Calculated properties

* o-HfO₂ (space group Pca2₁, no. 29), Sc on the Hf site (Sc_{Hf}), charge +1, spin 1, about C1 symmetry, nucleus: O with 3 Hf at 2.02 to 2.22 Å, 2.57 Å from the atom with the most spin: PBEsol on HSE06 geometries (remark: a lower, rearranged state exists; the electron may be partly the host's own) isotropic ¹⁷O hyperfine constant A_iso -4.58 MHz, ¹⁷O anisotropic HFCC A_aniso (A∥ = A_iso + 2A_aniso) -9.27 MHz, nuclear quadrupole coupling constant of ¹⁷O 1.85 MHz, Voronoi atomic spin population ρ 0.120 electrons
* α-Al₂O₃ (space group R3̄c, no. 167), C-Ga pair (C_{O}–Ga_{Al}), charge 0, spin 1, about C1 symmetry, nucleus: O with 4 Al at 1.85 to 2.05 Å, 2.59 Å from the atom with the most spin: DD-PBE0 on HSE06 geometries isotropic ¹⁷O hyperfine constant A_iso -13.3 MHz, ¹⁷O anisotropic HFCC A_aniso (A∥ = A_iso + 2A_aniso) -4.40 MHz, nuclear quadrupole coupling constant of ¹⁷O 2.30 MHz, Voronoi atomic spin population ρ 0.050 electrons